Simulation summary

NbW2B3 (niobium tungsten boride) in Cmcm, #63 | Meep, on r2SCAN+D4 | 248 nm extinction ratio as a wire-grid polarizer 38.4 dB | wire-grid transmittance T at λ = 248 nm 42 %
plumbous oxide in P4/nmm, #129 | Meep, on r2SCAN with the gap of HSE06 | 248 nm extinction ratio as a wire-grid polarizer 42.0 dB | wire-grid transmittance T at λ = 248 nm 40 %
Sn2OIF in Ama2, #40 | Meep, on r2SCAN with the gap of HSE06 | 248 nm extinction ratio as a wire-grid polarizer 43.8 dB | wire-grid transmittance T at λ = 248 nm 42 %
chalcopyrite LiInTe2 in I-42d, gap: HSE06, wavelength: 248, period: 100, width: 30, height: 150 | Meep, on r2SCAN with the gap of HSE06 | 248 nm extinction ratio as a wire-grid polarizer 37.5 dB | wire-grid transmittance T at λ = 248 nm 44 %
Cu2AlTe2I in I-4m2, #119 | Meep, on r2SCAN with the gap of HSE06 | 248 nm extinction ratio as a wire-grid polarizer 46.3 dB | wire-grid transmittance T at λ = 248 nm 39 %
Na16In4SiTe12 in I23 | Meep, on r2SCAN with the gap of HSE06 | 248 nm extinction ratio as a wire-grid polarizer 42.1 dB | wire-grid transmittance T at λ = 248 nm 43 %
BaOsIrB2 (barium osmium iridium boride) in I-4m2, #119 | Meep, on r2SCAN | 248 nm extinction ratio as a wire-grid polarizer 47.6 dB | wire-grid transmittance T at λ = 248 nm 42 %
molybdic anhydride in R-3c, #167 | Meep, on r2SCAN with the gap of HSE06 | 248 nm extinction ratio as a wire-grid polarizer 30.7 dB | wire-grid transmittance T at λ = 248 nm 46 %
silver vanadium trioxide in R3c, #161 | Meep, on r2SCAN+U with the gap of HSE06 | 248 nm extinction ratio as a wire-grid polarizer 15.4 dB | wire-grid transmittance T at λ = 248 nm 59 %
VW2B6 in R-3m, gap: HSE06, wavelength: 248, period: 100, width: 30, height: 150 | Meep, on r2SCAN | 248 nm extinction ratio as a wire-grid polarizer 40.2 dB | wire-grid transmittance T at λ = 248 nm 42 %
Ti4V2O13 in C2/c, gap: HSE06, wavelength: 248, period: 100, width: 30, height: 150 | an index that was given by hand (remark: with an index that was given by hand) | 248 nm extinction ratio as a wire-grid polarizer 52.9 dB | wire-grid transmittance T at λ = 248 nm 41 % | refractive index n of the film at 248 nm 2.75 | optical constant k of the film at 248 nm 1.67
Hf2Al4C5 (hafnium aluminum carbide) in R-3m, #166 | Meep, on r2SCAN | 248 nm extinction ratio as a wire-grid polarizer 41.0 dB | wire-grid transmittance T at λ = 248 nm 38 %
Ag2ZnSiTe4 in I-42m, #121, gap: HSE06, wavelength: 248, period: 100, width: 30, height: 150 | Meep, on r2SCAN with the gap of HSE06 | 248 nm extinction ratio as a wire-grid polarizer 36.4 dB | wire-grid transmittance T at λ = 248 nm 43 %
alpha-tin(II) oxide, gap: G0W0, wavelength: 248, period: 100, width: 30, height: 150 | Meep, on r2SCAN with the gap of G0W0@r2SCAN | 248 nm extinction ratio as a wire-grid polarizer 42.7 dB | wire-grid transmittance T at λ = 248 nm 43 %
CaLaAgSe2S in Pnma, #62 | Meep, on r2SCAN with the gap of HSE06 | 248 nm extinction ratio as a wire-grid polarizer 49.1 dB | wire-grid transmittance T at λ = 248 nm 42 %
Co3Ru in P-6m2 | Meep, on r2SCAN | 248 nm extinction ratio as a wire-grid polarizer 21.4 dB | wire-grid transmittance T at λ = 248 nm 52 %
zinc titanium nitride in P3m1, #156, gap: HSE06, wavelength: 248, period: 100, width: 30, height: 150 | Meep, on PBEsol with the gap of HSE06 | 248 nm extinction ratio as a wire-grid polarizer 44.5 dB | wire-grid transmittance T at λ = 248 nm 40 %
Ta6C5 (tantalum carbide) in R-3m, #166 | Meep, on r2SCAN+D4 | 248 nm extinction ratio as a wire-grid polarizer 38.9 dB | wire-grid transmittance T at λ = 248 nm 42 %
PtSiS in Pca21, #29 | Meep, on r2SCAN+rVV10 with the gap of HSE06 | 248 nm extinction ratio as a wire-grid polarizer 35.2 dB | wire-grid transmittance T at λ = 248 nm 47 %
cubic pyrochlore bismuth pyrotitanate, gap: HSE06, wavelength: 248, period: 100, width: 30, height: 150 | an index that was given by hand (remark: with an index that was given by hand) | 248 nm extinction ratio as a wire-grid polarizer 59.7 dB | wire-grid transmittance T at λ = 248 nm 41 % | refractive index n of the film at 248 nm 2.77 | optical constant k of the film at 248 nm 1.63
BiAuO2 (bismuth gold oxide) in Pnma, #62 | Meep, on r2SCAN with the gap of HSE06 | 248 nm extinction ratio as a wire-grid polarizer 62.8 dB | wire-grid transmittance T at λ = 248 nm 41 %
Pb6ZrO8 (lead zirconium oxide) in P21/c, #14, gap: HSE06, wavelength: 248, period: 100, width: 30, height: 150 | Meep, on r2SCAN with the gap of HSE06 (remark: a lower bound) | 248 nm extinction ratio as a wire-grid polarizer 66.1 dB
SrCa2MgTe4 (strontium calcium magnesium telluride) in R-3m, #166 | Meep, on r2SCAN with the gap of HSE06 | 248 nm extinction ratio as a wire-grid polarizer 42.3 dB | wire-grid transmittance T at λ = 248 nm 41 %
WSi2N4 in P63/mmc, #194 | Meep, on r2SCAN with the gap of HSE06 | 248 nm extinction ratio as a wire-grid polarizer 28.8 dB | wire-grid transmittance T at λ = 248 nm 45 %